DFT results

Task: estimate the RPBE//r2SCAN+rVV10 result for the removal of one surface atom as SiBr(g) on Si(100)-(2×1) passivated with one H per dimer atom, in which 0.8 H/nm² have been swapped for Br (1.18 nm² cell) (remark: not checked against measurements; an upper bound).
Answer: minimum removal energy over the sites sampled, any ligands coming from the surface 5.29 eV

Q: What does ωB97M-V//ωB97X-D3(BJ) give for gaseous SiF2(SH) (name: difluoro(sulfanyl)silicon)?
A: The change in cation energy upon geometry optimization from the neutral structure is -1.33 eV and the energy change of the anion on relaxation from the neutral geometry is -0.82 eV.

Task: estimate the HISS + one-dimensional multiphonon theory with HSE06 coupling result for a substitutional Pt dopant in Ge (net spin 1 μB at charge +1 and 0 μB at charge 0) (remark: the spin is unsure; from an extrapolated curve; such values missed their lab check badly, and real capture can be far faster).
Answer: σp (direct multiphonon, 300 K, q = 0) 6.7e-14 cm²

Q: What does rev-vdW-DF2 give for the reaction H2O* + O* → 2 OH* on Mo(110) precovered with 10.7 O per nm² (1.12 nm² cell) (remark: not checked against measurements; the layer rearranges into a lower form than its reference; the layer has a lower arrangement that the search missed)?
A: The reaction energy for separately adsorbed reactants and products is -0.48 eV.

Task: estimate the PBEsol on HSE06 geometries result for Mg at the Hf position in monoclinic HfO2 (P21/c, #14) (charge -1, spin 1/2, about C1 symmetry, nucleus: Hf with 7 O at 2.03 to 2.22 Å, 2.16 Å from the atom with the most spin) (remark: this charge is never the stable one).
Answer: Voronoi spin population of the atom -0.011 electrons

Task: estimate the LDA on r2SCAN+rVV10 geometries result for a free-standing (100)-cut membrane of rutile-structured GeO2 (P42/mnm) comprising 8 cationic layers (bare) (remark: not checked against measurements).
Answer: specific surface energy (mean of both faces) 1.37 J m-2, energy relative to bulk rutile (P42/mnm) 270.2 meV per cation and magnitude of the vacuum-level offset between the two faces 0.00 eV

Q: What does r2SCAN + spin-orbit coupling + Boltzmann transport with a constant mean free path give for RhSnZr (P-62m, #189) (r2SCAN structure) (remark: the same calculation in r2SCAN missed its lab check; so anisotropic that a polycrystal's value can lie far from the mean)?
A: The 295 K Hall concentration (unsigned, from the mean Hall coefficient) is 0.267 ×10²² cm⁻³ and the Hall mobility per nanometre of carrier mean free path (T = 295 K) is 6.67 cm²/Vs.

Q: What does binary-encounter-Bethe (BEB) theory on Hartree-Fock orbitals with an ωB97M-V threshold give for gaseous i-C3F7OCH3 (name: heptafluoroisopropyl methyl ether) (remark: not checked against measurements)?
A: The σ_ion (total, electron impact, 100 eV) is 13.8 Å², the σ_ion (total, electron impact, 200 eV) is 12.9 Å², the σ_ion (total, electron impact, 500 eV) is 8.64 Å² and the σ_ion (total, electron impact, 1000 eV) is 5.53 Å².

Q: What does HSE06 on r2SCAN geometries give for a Zn atom (bonded to 4 O; 3.88 Å from the defect) at an O vacancy (charge 0; the missing O was bonded to 1 In, 1 Ga and 2 Zn; nearest metals In at 1.4 Å, Zn at 1.8 Å, Zn at 2.6 Å, Ga at 3.0 Å and Ga at 3.6 Å) in amorphous In-Ga-Zn-O (In:Ga:Zn = 3:1:2) (remark: such values missed their lab check; a learned potential made the glass)?
A: The zinc-67 quadrupolar coupling C_Q is -14.4 MHz.

Task: estimate the r²SCAN result for an O atom (bonded to 1 Ga and 2 Zn; 3.69 Å from the defect) at an O vacancy holding two H (charge +2; as one H on metal and a hydroxyl; the missing O was bonded to 1 In, 1 Ga and 1 Zn; nearest metals Ga at 1.8 Å, In at 2.1 Å, Zn at 2.6 Å, Ga at 3.1 Å and Zn at 3.8 Å) in low-density a-InGaZnO4 (ρ = 4.75 g/cm³) (remark: not checked against measurements; a learned potential made the glass; without the cell's charged background, about 0.2 eV higher per unit of positive charge; with the core hole its sign may differ).
Answer: O 1s binding energy shift without final-state effects, relative to the O average in the defect-free film -0.04 eV and initial-state chemical shift of the O 1s XPS binding energy from the same atom's defect-free value 0.02 eV

Task: estimate the HSE06 result for Al2Au3Sr (Pnma, #62) (r2SCAN structure, axes b < c < a).
Answer: average Fermi velocity 5.69 ×10⁵ m/s

Task: estimate the ωB97X-D3(BJ) result for gaseous Ru(C6H6)⁺ (doublet, cation of: (benzene)ruthenium).
Answer: distance from the Ru centre to the nearest ligand C atom 2.146 angstrom and maximum Ru–C distance (central atom to ligand) 2.258 angstrom

Q: What does RPBE on r2SCAN geometries give for cobalt impurity atoms dissolved in Si3Ti5 (P63/mcm, #193) (rich limits set by the pure elements or spontaneous vacancies, ignoring other compounds) (remark: the same calculation in r2SCAN missed its lab check)?
A: The activation energy for Ti-vacancy-mediated diffusion at equilibrium under Ti-rich conditions, referenced to the most stable site is 6.04 eV and the Q (V_Ti mechanism, equilibrium, Si-rich, from the most stable site) is 3.86 eV.

Q: What does HISS give for V_N near the a-Al2O3/a-Si3N4 interface (0.2 Å into the amorphous Si3N4 from interface 2, at a site bonded to 2 Al + 2 Si) (remark: one site in one model; the same calculation in HSE06 missed its lab check)?
A: The spacing of the (q/q−1) and (q+1/q) charge transition levels, U_eff = ε(q/q−1) − ε(q+1/q), at q = 0 is 0.71 eV.

Task: estimate the transition-state theory on rev-vdW-DF2//r2SCAN+rVV10 result for the reaction Cl* + H* → HCl(g) (recombinative desorption) at neighbouring atoms of two dimers in one row (Si-Cl and Si-H) on otherwise H-covered Si(001)-2×1, with one Ga atom as the first atom's partner in its dimer (no H on Ga, 2.36 nm² cell) (remark: r2SCAN+rVV10 missed its lab check on barriers; a lower path may exist; the products lie above the transition state).
Answer: log10 of the rate constant in s⁻¹ at 400 °C -6.0, log10 of the rate constant in s⁻¹ at 600 °C -1.5, log10 of the rate constant in s⁻¹ at 800 °C 1.4 and log10 of the rate constant in s⁻¹ at 1000 °C 3.4

Q: What does r²SCAN give for an O atom (bonded to 4 In; 3.20 Å from the defect) at an O vacancy (charge 0; the missing O was bonded to 3 In; nearest metals In at 1.5 Å, In at 2.0 Å, In at 2.3 Å, In at 3.4 Å and In at 3.6 Å) in In2O3 in the amorphous state (remark: not checked against measurements; a learned potential made the glass; it may ionize in a larger cell; with the core hole its sign may differ)?
A: The O 1s binding energy shift without final-state effects, relative to the O average in the defect-free film is 0.08 eV and the initial-state chemical shift of the O 1s XPS binding energy from the same atom's defect-free value is 0.00 eV.